We ran r2SCAN meta-GGA on La-vacancy-assisted migration of La-site Fe in lanthanum(III) oxide [P-3m1, No. 164] (hexagonal, 3- charge state, unpaired electrons: 5) and found that its migration barrier (within the (0 0 1) plane) is 1.49 eV, its top of the highest hop in which the guest moves is 1.36 eV and its upper bound on the migration barrier (in all three dimensions) is 2.04 eV.

When the (01-2) face of C14H8N2O6U [P-1, No. 2] (terminated by O over H, from the bulk band edges) is calculated with r²SCAN+rVV10, the electron affinity is 4.7 eV.

When a Te vacancy defect in sulvanite NbCu3Te4 [P-43m, No. 215] is calculated with r²SCAN+rVV10 with HSE06 band edges, the transition level above valence band (+1/0) is 0.71 eV, the transition level below conduction band (+1/0) is 0.81 eV, the transition level above valence band (0/-1) is 1.36 eV and the transition level below conduction band (0/-1) is 0.16 eV.

We ran r²SCAN+rVV10 with HSE06 band edges on Se vacancy in Hg2CdTe2Se [Cmc21] (remark: further charges may be stable) and found that its transition level above valence band (+2/0) is 0.18 eV and its transition level below conduction band (+2/0) is 0.30 eV.

When the (100) face of Pt4Ca3Si4 [Immm, No. 71] (terminated by Pt4Ca3Si4 over Pt4Ca3Si4) is calculated with r2SCAN meta-GGA, the work function is 3.9 eV.

We ran HSE06 hybrid DFT on the (311) face of R-niobia [C2/m, No. 12] (terminated by a half-occupied layer of O over a half-occupied layer of Nb, a half-occupied layer of O and O, from the bulk band edges) and found that its electron affinity is 5.8 eV. In the lab, Nb2O5 (phase not stated) shows an electron affinity of 4.33 eV.

When migration of the Sb interstitial in ordered Si0.5Ge0.5 (ordered zinc-blende, 1- charge state) is calculated with RPA+ on r²SCAN's orbitals (remark: r2SCAN's gap at that k-point is only 0.23 eV in one structure, and the RPA is unsure at small gaps; r2SCAN's own value at that k-point differs by 0.68 eV from that with the cell's usual sampling, so the defect's levels disperse or its state differs), the migration barrier (within the (1 -1 -1) plane) is 0.93 eV.

We ran r²SCAN with HSE06 band edges on Mg6GeO8 [Fm-3m, No. 225] and found that its p type limit above valence band is 2.11 eV and its n type limit below conduction band is 1.26 eV.